According to r2SCAN+rVV10, a surface O atom (bonded to H and Si, and to Ru of the adsorbate; donating an H bond to O; 0.1 Å below the adsorbate-free surface's top heavy atom) beside the adsorbed product of the step O-H* + Ru(EtCp)(dmpd) → O-Ru(dmpd)* + EtCpH (dmpd = 2,4-dimethylpentadienyl) on α-cristobalite SiO₂(101) slab with single (Q3) silanols at a coverage of 4.9 nm⁻² (coverage = 0.61/nm2) (remark: the product may have lower forms) has a bond length O-H of 0.97 Å, a bond length O-Si of 1.65 Å, a bond length O-Ru (to the adsorbate) of 2.31 Å and a hydrogen-bond length from H to its acceptor (donated to O) of 2.27 Å.